Computed values

Task: estimate the r²SCAN result for Ca3BCNBr2 (No. 62).
Answer: nearest neighbours (B–N) 1.36 Å, nearest neighbours (B–C) 1.45 Å, nearest neighbours (Ca–N) 2.38 Å, nearest neighbours (Ca–C) 2.56 Å and nearest neighbours (Ca–Br) 2.91 Å

Task: estimate the r²SCAN result for PdHg2KF8 (No. 2).
Answer: mean electron effective mass 26.00 electron masses

Task: estimate the r²SCAN result for SnHgCa (No. 194).
Answer: mean Bader charge (Ca) 1.43 e, mean Bader charge (Hg) -0.79 e and mean Bader charge (Sn) -0.64 e

Q: What does r2SCAN+rVV10 give for Rb4Ac3NpTe8 (R-3m)?
A: The site moments (Np) is 3.87 μB.

Q: What does HSE give for Pt2Ni3 (No. 139)?
A: The calculated band gap is 0.0 eV.

Q: What does r2SCAN+rVV10 give for NaGeVSe3 (No. 11)?
A: The mean Bader charge (Na) is 0.85 e, the mean Bader charge (Ge) is 0.64 e, the mean Bader charge (V) is 1.38 e and the mean Bader charge (Se) is -0.96 e.

Task: estimate the r²SCAN result for NiLa2Si3 (No. 191).
Answer: permittivity at 633 nm (ε1) 6.2 and permittivity at 633 nm (ε2) 17

Q: What does r²SCAN give for Tc2CuTlO8 (No. 12)?
A: The bulk over shear modulus is 1.76, the longitudinal sound speed is 2.82 km/s, the transverse sound speed is 1.61 km/s, the mean sound speed is 1.79 km/s, the Debye temperature is 210 K and the minimum lattice thermal conductivity is 0.52 W/(m K).

Q: What does r2SCAN+rVV10 give for Bi3SnY8Te4 (No. 166)?
A: The interband ε2 (0.5 eV) is 0.98, the interband ε2 (0.75 eV) is 0.50, the interband ε2 (1 eV) is 1.5, the interband ε2 (1.25 eV) is 3.5, the interband ε2 (1.5 eV) is 5.1 and the interband ε2 (2 eV) is 8.2.

Task: estimate the r²SCAN result for Fe10W2Y (No. 71).
Answer: sizes of spin moments (with spin-orbit coupling, Y) 0.30 μB, sizes of spin moments (with spin-orbit coupling, W) 0.37 μB and net spin moment (with spin-orbit coupling) 23.20 μB per formula unit

Q: What does HSE give for Bi2GaKRb2 (No. 72)?
A: The calculated band gap is 0.6 eV.

Task: estimate the r2SCAN+rVV10 result for Pd2Ba6HBr3 (No. 12).
Answer: states at the Fermi level 0.68 per eV per atom

Q: What does r²SCAN give for Ni9TiAs2 (No. 123)?
A: The mean Bader basin volume (Ti) is 8.8 Å³, the mean Bader basin volume (Ni) is 10.9 Å³ and the mean Bader basin volume (As) is 14.1 Å³.

Task: estimate the r²SCAN result for Mg3Pt2Ag (P4/mmm).
Answer: resistivity times mean free path along worst axis 13.5 ×10⁻¹⁶ Ω m²

Task: estimate the r2SCAN+U result for VAl2O5 (No. 63).
Answer: mean spins with what they induce (V) 1 μB

Q: What does r²SCAN give for BaSc2O4 (Cmcm)?
A: The formation energy is -3.5 eV per atom.

Q: What does r²SCAN give for LaRu2Al5 (Immm)?
A: The bulk modulus is 92 GPa.

Task: estimate the r²SCAN result for CuYAs2 (No. 129).
Answer: interband ε2 (3 eV) 13 and interband ε2 (5 eV) 7.6

Q: What does r²SCAN give for GaPt15Mn4 (No. 123)?
A: The formation energy is -0.5 eV per atom.

Q: What does r²SCAN give for SnHf2Sb3 (No. 115)?
A: The electrons per atom (filled shells, Hf 5d) is 3.1, the band centre from the Fermi level (filled shells, Hf 5d) is -2.40 eV, the electrons per atom (filled shells, Sn 5s) is 1.4, the band centre from the Fermi level (filled shells, Sn 5s) is -7.82 eV, the electrons per atom (filled shells, Sn 5p) is 2.7 and the electrons per atom (filled shells, Sb 5s) is 1.6.

Q: What does r2SCAN+rVV10 give for SmO2H2Br (No. 11)?
A: The electron mass (at 4° from [101]) is 0.55 m_e, the electron mass (along b) is 1.1 m_e and the electron mass (at 12° from [10−1]) is 1.7 m_e.

Q: What does r²SCAN give for K4O5N2 (No. 68)?
A: The electrons per atom (filled shells, K 3p) is 6.0, the band centre from the valence band top (filled shells, K 3p) is -14.19 eV, the electrons per atom (filled shells, N 2p) is 2.5, the band centre from the valence band top (filled shells, N 2p) is -8.71 eV, the electrons per atom (filled shells, O 2p) is 4.4 and the band centre from the valence band top (filled shells, O 2p) is -4.71 eV.

Task: estimate the r²SCAN result for KInSe2O8 (No. 148).
Answer: electron density of states mass 0.55 m_e, effective density of conduction states at 300 K 1e+19 per cm³, distance to the next conduction band 1.65 eV, hole mass 5.6 m_e, hole density of states mass 9.8 m_e and effective density of valence states at 300 K 7.7e+20 per cm³

Q: What does r2SCAN+rVV10 give for Rb3Tl4Cl8 (C2/m)?
A: The formation energy is -1.6 eV per atom.